Calculated properties

crystal, space group, method, unit cell dimension a [angstrom], length of lattice vector c [angstrom], theoretical density [g cm⁻³], mean NN distance [angstrom], minimum distance from N to its nearest neighbors [angstrom], largest N–ligand distance in the first coordination shell [angstrom]
rhombohedral ordered Sc0.4In0.4Ga0.2N, "R3m, rhombohedral", PBEsol, 3.189, 38.73, 6.710, 2.232, 2.174, 2.317